DFT results

V2TaMoO8 (Cmmm), -2.25% uniaxial strain along [100]
functional: BLYP
net magnetic moment μ: 0.41 μB/atom

AuCoF3 (R-3c)
functional: r²SCAN
net magnetic moment μ: 0.60 μB/atom

Pt3Fe (P4/mmm), +2.4% (001) biaxial strain
functional: GGA-PBE
net magnetic moment μ: 0.00 μB/atom
expt.: unstrained Pt3Fe (disordered fcc, Fm-3m): saturation moment per atom = 1 μB (disordered by cold working, low temperature)

VSn4S9Se (P3m1), +1.2% (0001) biaxial strain
functional: LDA
net magnetic moment μ: 0.07 μB/atom